bare amorphous HfO<sub>2</sub> surface, RuO4 adsorbed, 1.19 nm² surface unit cell by r²SCAN+rVV10 (remark: one patch of a glass that a learned potential made) => shortest distance from the molecule's O to the surface's Hf 2.11 angstrom, shortest distance from the molecule's Ru to the surface's O 1.95 angstrom, maximum Ru-O bond elongation upon adsorption 8 %, sum of the Bader net atomic charges over the adsorbed molecule -0.35 e